Cu2HgGeS2Te2 (space group Fmm2), -1.6% biaxial strain in the (010) plane by r2SCAN+SOC -> density of electronic states g(E) within roughly 0.2 eV on either side of the Fermi level 0.041 states/eV per atom, energy relative to the unstrained structure 4.304 meV per atom, half-trace of the in-plane stress tensor (compression negative) -1.824 GPa
tetragonal LaIrSiN (space group P4/nmm, tetragonal) by HSEsol -> density of electronic states g(E) within roughly 0.2 eV on either side of the Fermi level 0.214 states/eV per atom